HfZrC2 [#123] was studied in GGA-PBEsol, where its formation energy from the elements equals -0.98 eV per atom.
Within revPBE, Na2ZnGeO4 [Pmm2] is found to have a formation energy from the elements of -1.31 eV per atom.
Within optB88-vdW, TlGaSeTe [P4mm] (remark: doubtful: it includes the strain energy of another functional's geometry) is found to have a formation energy from the elements of -0.10 eV per atom.
Within r2SCAN meta-GGA, Sn2SeTe [#123] is found to have a formation energy from the elements of -0.30 eV per atom.
A freestanding sheet of MgHgBr4 was studied in DFT-LDA, where its formation energy from the elements equals -1.22 eV per atom.
Within PET-OMAD-S (machine-learned potential), TiNbCN [#160] is found to have a formation energy from the elements of -1.25 eV per atom.
Within PET-OMat-S (machine-learned potential), Hf2Ti2CrN5 [#107] is found to have a formation energy from the elements of -1.51 eV per atom.
Within AM05, Mn5Pt3Ni2 [#123] (remark: doubtful: it includes the strain energy of another functional's geometry) is found to have a formation energy from the elements of -0.09 eV per atom.
Nb3Ir [Pm-3n] was studied in PET-OMat-S (machine-learned potential), where its formation energy from the elements equals -0.44 eV per atom.
Ti2V2GeSi [#99] was studied in r2SCAN meta-GGA, where its formation energy from the elements equals -0.68 eV per atom.
Within DFT-LDA, Sn3SSe2 [#71] (remark: doubtful: it includes the strain energy of another functional's geometry) is found to have a formation energy from the elements of -0.46 eV per atom.
Within SevenNet-0 (machine-learned potential), cupric oxide [#129] (remark: doubtful: it includes the strain energy of another functional's geometry) is found to have a formation energy from the elements of -0.44 eV per atom. When CuO (monoclinic, C2/c) is measured, the formation enthalpy is -157.3 kJ/mol.
Within GGA-PBE, PbSrGe2O6 [#123] is found to have a formation energy from the elements of -1.72 eV per atom.
Co5PdNi [#8] was studied in MACE-MPA-0 (machine-learned potential), where its formation energy from the elements equals 0.05 eV per atom.
ZrSnO4 [#7] was studied in GGA-PBE, where its formation energy from the elements equals -2.51 eV per atom.
Within PBE+D3(BJ), V2S3Se [#156] is found to have a formation energy from the elements of -0.91 eV per atom.
Mg2HfZrO6 [#123] was studied in r2SCAN meta-GGA, where its formation energy from the elements equals -2.75 eV per atom.
AuCuHg2Si2 [#22] was studied in AM05 (remark: doubtful: it includes the strain energy of another functional's geometry), where its formation energy from the elements equals 0.23 eV per atom.
copper indium telluride [#160] was studied in GGA-PBEsol, where its formation energy from the elements equals -0.19 eV per atom. In experiments on CuInTe2 (I-42d), the formation enthalpy is -107.1 kJ/mol, or -0.2775 eV/atom.
Within revTPSS, WMo2ReS8 [#156] (remark: doubtful: it includes the strain energy of another functional's geometry) is found to have a formation energy from the elements of -0.70 eV per atom.
yttrium orthoaluminate [#167] was studied in MS2 (remark: doubtful: it includes the strain energy of another functional's geometry), where its formation energy from the elements equals -3.41 eV per atom. When YAlO3 (perovskite, Pnma) is measured, the formation enthalpy is -1813.4 kJ/mol, or -3.7589 eV/atom (298 K).
Within GGA-PBEsol, Sr2AlTaO6 [P4/mmm] is found to have a formation energy from the elements of -3.15 eV per atom.
Within vdW-DF, VCrSi2 [#4] is found to have a formation energy from the elements of -0.17 eV per atom.
Within DFT-LDA, AuYS2 [#156] (remark: doubtful: it includes the strain energy of another functional's geometry) is found to have a formation energy from the elements of -1.20 eV per atom.
Within PBE+D4, Cd2PCl [P3m1] is found to have a formation energy from the elements of -0.36 eV per atom.
Within SevenNet-l3i5+D3(BJ) (machine-learned potential), zinc metastannate [#160] is found to have a formation energy from the elements of -1.45 eV per atom.
Within GGA-PBEsol, Sr2AlBiO6 [P4/mmm] is found to have a formation energy from the elements of -2.28 eV per atom.
ZrMoN2 [#166] was studied in DFT-LDA (remark: doubtful: it includes the strain energy of another functional's geometry), where its formation energy from the elements equals -1.55 eV per atom.
Within r2SCAN meta-GGA, a freestanding sheet of Au2Te2S (remark: doubtful: it includes the strain energy of another functional's geometry) is found to have a formation energy from the elements of 0.14 eV per atom.
Ir2Cu [#140] was studied in GGA-PBEsol, where its formation energy from the elements equals 0.45 eV per atom.
CrFeCoAg [#216] was studied in r2SCAN meta-GGA (remark: doubtful: it includes the strain energy of another functional's geometry), where its formation energy from the elements equals 0.46 eV per atom.
Within MACE-MPA-0 (machine-learned potential), Sr2AgInO4 [#123] is found to have a formation energy from the elements of -1.91 eV per atom.